Calculated properties

Formula	Space group	Case	Theory	Remark	Result	observed
Cd3HgS2Se2	R3m	shear strain of +1.12% between the [0001] and [11-20] directions	DFT-HSE06	-	calculated smallest direct gap 0.979 eV; strain energy per atom 0.160 meV/atom; shear stress 0.168 GPa	-
TaNbWMo3	Pm	-	PET-OMat-S (machine-learned potential)	-	incompressibility 237 GPa	-
K2NiF4-type dicalcium silicate	-	-	r2SCAN+D3(BJ)	-	min. optical phonon freq. at Γ (imag. as negative) 206.7 cm-1; mean clamped-ion dielectric constant 3.498; polarization-averaged long-wavelength refractive index 1.870; signed birefringence (nε − nω) 0.007	Ca2SiO4 (larnite): refractive index 1.715 (at 589 nm, single tabulated value); Ca2SiO4 (larnite, P21/c): size of the birefringence 0.023 (at 589 nm)
TaRh7	Fm-3m	-	OFR2	-	electronic density of states near the Fermi level (within about 0.2 eV) 0.969 states/eV per atom	-
NaCd2GaSe2S2	Fmm2	-	PET-MAD-S 1.6 (machine-learned potential)	-	ΔHf -0.93 eV per atom	-
Mo2AuC	P6_3/mmc	-	r2SCAN+SOC	-	average volume per atom 13.9 Å3/atom	-
Rh7Sn	Fm-3m	-	DFT-HSE06	-	calculated Eg 0.00 eV	-
Rb2SCl4IBr	I4mm	-	DFT-PBEsol	without LO-TO splitting	maximum zone-center phonon frequency (no LO-TO splitting) 331 cm-1	-
Zr2TiHfN4	I4/mmm	-	mBEEF	doubtful: it includes the strain energy of another functional's geometry	ΔHf -1.80 eV per atom	-
Mo3SSe3Te2	P3m1	at the lattice parameters of Zr3SSe3Te2	DFT (LDA)	-	electronic density of states near the Fermi level (within about 0.2 eV) 0.595 states/eV per atom; largest single-site spin moment (m_max) 0.000 μ_B	-
ordered Ca0.25Sr0.75S	P4/mmm	-	DFT-HSE06	-	calculated Eg 3.44 eV	-
Ti3NiCu8	P-3m1	-	HSEsol	-	calculated Eg 0.00 eV	-
C2MgN2S2	P2_1/c	-	r2SCAN+D3(BJ)	-	average volume per atom 17.5 Å3/atom	-
Cu2CdPbS2Se2	C2	shear strain of +2.4% between the [010] and [100] directions	DFT-PBEsol	-	min. optical phonon freq. at Γ (imag. as negative) 52.23 cm-1	-
CsKPb2O3	C2	-	r2SCAN+rVV10	-	calculated Eg 2.02 eV	-
SrSnF6	Fm-3m	-	DFT-PBEsol	without LO-TO splitting	maximum zone-center phonon frequency (no LO-TO splitting) 597 cm-1	-